Simulation summary

Task: estimate the DFT-r2SCAN result for β-sodium borohydride (P4₂/nmc).
Answer: gap slope with pressure -26.1 meV/GPa, calculated gap slope with log volume 0.58 eV, calculated least direct gap slope with log volume 0.55 eV and hydrostatic bulk modulus 22.2 GPa
In experiments on NaBH4 (P42/nmc), the bulk modulus is 22.2 GPa (tetragonal).

Task: estimate the r2SCAN+rVV10 result for Cs₃NaAg₂As₂ (Pm).
Answer: nearest neighbours (Ag–As) 2.52 Å, nearest neighbours (Na–As) 3.16 Å, nearest neighbours (Cs–As) 3.51 Å and nearest neighbours (Cs–Na) 3.66 Å

Task: estimate the DFT-r2SCAN result for CoAuZn₆ (P4/mmm).
Answer: states at the Fermi level per eV per atom of its element (Co 3d) 0.71, states at the Fermi level per eV per atom of its element (Au 5d) 0.033 and states at the Fermi level per eV per atom of its element (Zn 3d) 0.004

Q: What does r2SCAN+rVV10 give for NaLaTeS (R3̄m)?
A: The electron density of states mass is 3.7 m_e, the effective density of conduction states at 300 K is 1.8e+20 per cm³, the distance to the next conduction band is 0.62 eV, the hole mass is 2.0 m_e, the hole density of states mass is 4.7 m_e and the effective density of valence states at 300 K is 2.6e+20 per cm³.

Q: What does r2SCAN+U give for K3NaPu2O6 (C2/c)?
A: The magnetisation is 0.47 T.

Q: What does DFT-r2SCAN give for La₂Pd₃Zn₄Ga (P4̄m2) (remark: metallic, and in good metals electrons carry most of the heat)?
A: The bulk over shear modulus is 6.36, the longitudinal sound speed is 3.75 km/s, the transverse sound speed is 1.35 km/s, the mean sound speed is 1.54 km/s, the Debye temperature is 170 K and the minimum lattice thermal conductivity is 0.50 W/(m K).

Q: What does DFT-HSE06 give for CsHgPuSe₃ (Cmcm)?
A: The calculated band gap is 1.81 eV.

Task: estimate the r2SCAN+rVV10 shifted to the HSE06 gap result for C13H12AgN3O3 (P-1).
Answer: onset of direct absorption at 1 per μm 3.28 eV, calculated onset above band gap 0.07 eV, onset of direct absorption at 10 per μm 4.36 eV, direct absorption at 589 nm 0.00 per μm and efficiency of an ideal solar cell 0.5 μm thick by direct absorption 1.9 %

Q: What does r2SCAN+rVV10 give for YCuMgTe₃ (P2₁/m)?
A: The bulk modulus is 46 GPa.

Task: estimate the DFT-r2SCAN result for Ba₂Bi₂Si₄O₁₃ (C2/c).
Answer: elastic constant (C46) -10.3 GPa

Q: What does r2SCAN+rVV10 give for C₇H₆CuMo₂N₄O₇ (P1̄)?
A: The electrons per atom (filled shells, O 2p) is 4.8, the band centre from the valence band top (filled shells, O 2p) is -2.61 eV, the electrons per atom (filled shells, N 2p) is 3.2, the band centre from the valence band top (filled shells, N 2p) is -5.28 eV, the electrons per atom (filled shells, H 1s) is 0.6 and the band centre from the valence band top (filled shells, H 1s) is -6.70 eV.

Q: What does DFT-r2SCAN give for CaTi2Ir3 (P4/mmm)?
A: The resistivity times mean free path along worst axis is 25.4 ×10⁻¹⁶ Ω m².

Task: estimate the r2SCAN+rVV10 shifted to the HSE06 gap result for AgRuBrCl₆ (P1).
Answer: refractive index at 589 nm (at 48° from b) 0.48, refractive index at 589 nm (at 20° from a) 1.34 and refractive index at 589 nm (nearly perpendicular to the ab plane) 2.26

Q: What does r2SCAN shifted to the HSE06 gap give for Mg₂AlCr₃S₈ (R3̄m)?
A: The onset of direct absorption at 1 per μm is 3.14 eV, the calculated onset above band gap is 0.31 eV, the onset of direct absorption at 10 per μm is 3.21 eV, the direct absorption at 589 nm is 0.00 per μm and the efficiency of an ideal solar cell 0.5 μm thick by direct absorption is 2.8 %.

Task: estimate the DFT-r2SCAN result for PdAu₅Bi₄ (I4).
Answer: states at the Fermi level 0.43 per eV per atom

Q: What does DFT-r2SCAN give for MgAg₄Ga (P4/mmm)?
A: The interband ε2 (0.5 eV) is 105, the interband ε2 (0.75 eV) is 44, the interband ε2 (1 eV) is 18, the interband ε2 (1.25 eV) is 9.3, the interband ε2 (1.5 eV) is 8.7 and the interband ε2 (2 eV) is 14.

Task: estimate the DFT-r2SCAN result for Ga₆Al (P4/mmm).
Answer: shear modulus 5.9 GPa, Young's modulus 17.1 GPa, Poisson ratio 0.45, density 5.84 g/cm³, hydrostatic bulk modulus 60.6 GPa and universal anisotropy index 17

Task: estimate the DFT-r2SCAN result for Co₃Ga (P6₃/mmc).
Answer: electrons per atom (filled shells, Co 3d) 7.8, band centre from the Fermi level (filled shells, Co 3d) -2.79 eV, electrons per atom (filled shells, Ga 4s) 1.3, band centre from the Fermi level (filled shells, Ga 4s) -7.97 eV, electrons per atom (filled shells, Ga 4p) 2.8 and band centre from the Fermi level (filled shells, Ga 4p) -4.32 eV

Q: What does DFT-r2SCAN give for ordered YSe₀.₇₅S₀.₂₅ (Cmmm)?
A: The bulk modulus is 85 GPa.

Task: estimate the DFT-r2SCAN result for CaBi₂O₄ (Imma).
Answer: nearest neighbours (Bi–O) 2.23 Å and nearest neighbours (Ca–O) 2.36 Å

Task: estimate the DFT-r2SCAN result for Ta5GeSi2 (I4/mcm).
Answer: interband ε2 (0.5 eV) 61, interband ε2 (0.75 eV) 45, interband ε2 (1 eV) 34, interband ε2 (1.25 eV) 33, interband ε2 (1.5 eV) 26 and interband ε2 (2 eV) 20

Q: What does DFT-r2SCAN give for BaCoNiAs2 (I-4m2)?
A: The volume is 19.9 Å³ per atom.

Task: estimate the r2SCAN+U shifted to the HSE06 gap result for K₃Sc₃MoO₈ (C2/m).
Answer: calculated onset above band gap 1.68 eV, onset of direct absorption at 10 per μm 4.20 eV, direct absorption at 589 nm 0.085 per μm and efficiency of an ideal solar cell 0.5 μm thick by direct absorption 1.8 %

Task: estimate the DFT-r2SCAN result for Hf2ZrNiCu2Ga3 (Amm2).
Answer: colour CIELAB (L*) 76, colour CIELAB (a*) 2, colour CIELAB (b*) -1 and colour CIELAB (C*) 3

Q: What does DFT-r2SCAN give for ScNbFeRu (P4mm)?
A: The nearest neighbours (Nb–Fe) is 2.62 Å, the nearest neighbours (Nb–Ru) is 2.71 Å and the nearest neighbours (Sc–Ru) is 2.78 Å.

Q: What does DFT-r2SCAN give for Ca₄Cu₃Ag (Pmm2)?
A: The nearest neighbours (Cu–Cu) is 2.46 Å, the nearest neighbours (Cu–Ag) is 2.61 Å, the nearest neighbours (Ca–Cu) is 2.96 Å and the nearest neighbours (Ca–Ag) is 3.12 Å.

Q: What does DFT-r2SCAN give for Co3Rh2 (Immm)?
A: The net magnetic moment is 1.58 μB per atom.

Q: What does DFT-r2SCAN give for Zr4PdZn (P4/mmm)?
A: The electrons per atom (filled shells, Zr 4d) is 3.1, the band centre from the Fermi level (filled shells, Zr 4d) is -1.65 eV, the electrons per atom (filled shells, Pd 4d) is 9.2, the band centre from the Fermi level (filled shells, Pd 4d) is -3.83 eV, the electrons per atom (filled shells, Zn 3d) is 9.9 and the band centre from the Fermi level (filled shells, Zn 3d) is -7.35 eV.

Task: estimate the DFT-r2SCAN result for V5ZnAl4 (P4/mmm).
Answer: states at the Fermi level 0.66 per eV per atom

Task: estimate the DFT-r2SCAN result for YPd₃S₄ (Pm3̄n) (remark: metallic, and in good metals electrons carry most of the heat).
Answer: electronic thermal conductivity by Wiedemann Franz at 300 K 7.6 W/(m K), bulk over shear modulus 4.11, longitudinal sound speed 5.05 km/s, transverse sound speed 2.17 km/s, mean sound speed 2.45 km/s, Debye temperature 275 K and minimum lattice thermal conductivity 0.74 W/(m K)

Task: estimate the r2SCAN+rVV10 shifted to the HSE06 gap result for RbKAs₂S₄ (C2).
Answer: refractive index at 589 nm (along b) 2.04, refractive index at 589 nm (at 12° from a) 2.33 and refractive index at 589 nm (at 17° from c) 3.19

Task: estimate the DFT-HSE06 result for Tl2CuNiF6 (P4/mmm).
Answer: calculated least direct gap 2.17 eV and calculated band gap with spin-orbit coupling 2.17 eV